Computed values

clean RuAl(110), ordered monolayer of the phosphonic acid C6H6F9O3P (R-PO(OH)2 → RPO3H* + ½ H2, R = 1H,1H,2H,2H-perfluorohexyl) by r²SCAN+rVV10 on rev-vdW-DF2 geometries (remark: not checked against measurements; r2SCAN+rVV10's magnetism here may be an artefact; a small difference, which magnifies errors) → reaction energy per added molecule (on going from 2.28 to 2.66 per nm², negative if favourable) -0.8 eV, reaction energy per added molecule (on going from 2.66 to 3.19 per nm², negative if favourable) -3.8 eV
hydroxylated rutile SnO2(110), with 4.7 terminal OH and 4.7 bridging OH per nm², ordered monolayer of the silanetriol C12H28O3Si (O-H* + R-Si(OH)3 → O-Si(OH)2R* + H2O, R = dodecyl) by r²SCAN+rVV10 on rev-vdW-DF2 geometries (remark: not checked against measurements; sensitive to the slab's thickness; the silanes aren't cross-linked; a small difference, which magnifies errors; at one density or more, includes a rearrangement of the surface) → reaction energy per added molecule (on going from 3.11 to 4.66 per nm², negative if favourable) -0.8 eV
bare (001) surface of the monoclinic polymorph of ZrO2, ordered monolayer of the alcohol C12H26O (R-OH → RO* + H*, R = dodecyl, H* on a surface anion) by r²SCAN+rVV10 on rev-vdW-DF2 geometries (remark: not checked against measurements; the surface may rebuild to a lower form; a small difference, which magnifies errors; at one density or more, includes a rearrangement of the surface) → reaction energy per added molecule (on going from 2.48 to 3.73 per nm², negative if favourable) -3.2 eV
unmodified silver (111), ordered monolayer of the phosphonic acid C11H25O3P (R-PO(OH)2 → RPO3H* + ½ H2, R = undecyl) by optB88-vdW on rev-vdW-DF2 geometries (remark: not checked against measurements; a small difference, which magnifies errors) → reaction energy per added molecule (on going from 3.47 to 3.97 per nm², negative if favourable) -3.0 eV, reaction energy per added molecule (on going from 3.97 to 4.63 per nm², negative if favourable) -2.2 eV
bare rutile TiO2(110), ordered monolayer of the carboxylic acid C12H25NO2 (R-COOH → RCOO* + H*, R = 11-aminoundecyl, H* on a surface anion) by optB88-vdW on rev-vdW-DF2 geometries (remark: not checked against measurements; sensitive to the slab's thickness; a small difference, which magnifies errors; at one density or more, not every molecule is bonded to the surface; at one density or more, protons moved, so the layer isn't quite the equation's product) → reaction energy per added molecule (on going from 3.49 to 5.23 per nm², negative if favourable) -2.3 eV